Computed values

Formula  Symmetry  Case  Functional  net magnetic moment of the simulation cell (spin only) [Bohr magnetons]  Maximum site-projected spin moment [Bohr magnetons]
tetragonal tungstia  P4̄2₁m  point defect N_O (next to 1 W), 4.17% N  mBJ  1  0.632
tetragonal gamma-lithium aluminium oxide  -  neutral point defect Alᵢ, 32-atom cell  RPBE+D3  1  0.068
rhombohedral ordered AlSe₀.₅S₀.₅  R3m  neutral point defect Alᵢ, 28-atom cell  PBE+D3(BJ)  1.001  0.020
chalcopyrite magnesium silicon nitride  -  neutral point defect v_Si, 32-atom cell  PBEsol  4  0.527